| Crystal | Symmetry | System | Method | Result | experiment |
|---|---|---|---|---|---|
| hawleyite (cadmium monosulfide) | - | (110) in-plane biaxial strain of +1% | HSE06 | calculated smallest direct gap 1.821 eV | unstrained CdS (zincblende, F-43m): band gap = 2.37 eV |
| TiTa4 | R-3m | - | LDA | volume 17.0 Å³/atom | - |
| BaAl2O4 | P6322 | +3.6% shear strain between [1-100] and [0001] | r2SCAN+D3(BJ)-ATM | energy relative to the unstrained cell 1.993 meV/atom; shear stress 1.220 GPa | - |
| Ta4ZnC2P | P-6m2, no. 187 | - | LAK | calculated band gap 0.00 eV | - |